According to transition-state theory with Eckart tunneling on r2SCAN-D4//ωB97X-D3(BJ), the gas-phase Si2H6 oxidative addition to Rh(Me-amd)(CO)2 (product Rh(Me-amd)(SiH3)2(CO)2) (Me-amd: N,N'-dimethylacetamidinate) (remark: the same calculation in ωB97M-V missed its lab check on rates; may be far slower at low pressure) has a log10 of the rate constant in cm³ molecule⁻¹ s⁻¹ (100 °C, high-pressure limit) of -20.8, a log10 of the rate constant in cm³ molecule⁻¹ s⁻¹ (200 °C, high-pressure limit) of -19.6, a log10 of the rate constant in cm³ molecule⁻¹ s⁻¹ (300 °C, high-pressure limit) of -18.7 and a log10 of the rate constant in cm³ molecule⁻¹ s⁻¹ (400 °C, high-pressure limit) of -18.1. According to optB86b-vdW on r2SCAN geometries, a Ge interstitial (Ge(i)) in cubic columbium carbide (NbC) (Fm-3m) (remark: not checked against measurements; it pushes an atom of C off its site) has a solution energy (against bulk Ge) of 7.68 eV. At the DFT (PBEsol) level, Mn/Hf(0001) (single adatom) (remark: the adatom is metastable, as it's lower once it enters or rearranges the surface) shows a distance to the nearest Hf atom (at its lowest site) of 2.65 Å, a height above the clean surface's outermost atom (at its lowest site) of 1.95 Å and a magnitude of its Hirshfeld spin moment (at its lowest site) of 3.58 μB. According to PBEsol on HSE06 geometries, a Co interstitial (Co(i)) in diamond-cubic germanium (Fd-3m) (at the measured lattice, charge +1, spin 1, about Td symmetry, nucleus: Ge with 4 Ge at 2.44 to 2.45 Å, 4.98 Å from the atom with the most spin, mean of 4 alike) (remark: the isotropic part lacks core polarization) has an isotropic ⁷³Ge hyperfine coupling a of 1.71 MHz and an axial ⁷³Ge hyperfine coupling b (A∥ = a + 2b) of -0.01 MHz. At the PBE0-D3(BJ)/SMD//B3LYP-D4 level, the water-induced splitting of the Si–N linkage of Si(OH)3-NHSiH3 (a molecular model of silicon nitride) in aqueous media (in water alone, 1 additional explicit solvent water, associative mechanism) (remark: this method missed its lab check) shows a Gibbs energy of the reactant complex relative to the separated reactants (25 °C) of 8.9 kJ/mol, a Gibbs energy of the first transition state relative to the separated reactants (Si-O forms and 2 H transfers, 25 °C) of 91.6 kJ/mol, a Gibbs energy of the intermediate relative to the separated reactants (adduct, 25 °C) of 27.6 kJ/mol and a Gibbs energy of the product complex relative to the separated reactants (25 °C) of -19.4 kJ/mol. At the hybrid DFT (HSE06) level, a Be–Be defect pair (Be(B)–Be(B)) in h-boron nitride (at the measured lattice, charge 0, spin 1, about C1 symmetry, nucleus: Be with 3 N at 1.60 to 1.65 Å, part of the defect, 1.6 Å from the atom with the most spin) shows an isotropic ⁹Be hyperfine coupling a of 4.94 MHz, an axial ⁹Be hyperfine coupling b (A∥ = a + 2b) of -0.70 MHz, a quadrupole coupling eQVzz/h of ⁹Be of 1.51 MHz, a field-gradient asymmetry η of 0.11, a net spin on the atom (in its Voronoi cell) of 0.007 electrons and a net s spin on the atom (in its PAW sphere) of -0.007 electrons. According to r2SCAN+rVV10//rev-vdW-DF2, the reaction Si2H6* → 2 SiH3* on Ru/Si-terminated CsCl-type RuSi(110) precovered with 14.4 Si per nm² (A = 0.97 nm²) (remark: not checked against measurements; the surface itself rearranges) has a reaction energy (each species adsorbed separately) of -0.56 eV. At the DFT (r2SCAN) level, the chlorine-on-oxygen substitutional defect in amorphous indium-gallium-zinc oxide (In:Ga:Zn molar ratio of 2:3:1) (O site originally coordinated by two Ga (1.88, 2.02 Å), one Zn (2.12 Å) and one In (2.22 Å)) (remark: a learned potential made the glass; not checked against measurements; one site in one model; includes a lasting rearrangement of the glass) shows a Fermi level, counted upwards from the conduction band minimum, at which the ion takes two electrons and parts into a neutral O vacancy and a distant ion (charge +1) of 0.65 eV.